| compound | space group | functional | result |
|---|---|---|---|
| Hf4S3Se4Te | Pm, #6 | PBEsol | calculated gap between filled and empty levels 0.000 eV |
| MoRuIrO6 | P3m1 | PBEsol | elastic constant C13 211.3 GPa; elastic constant C33 492.8 GPa; elastic constant C44 147.7 GPa; largest spin moment on one atom 1.243 μB; Poisson's ratio (Hill average) 0.356; longitudinal speed of sound in a polycrystal 6.809 km/s |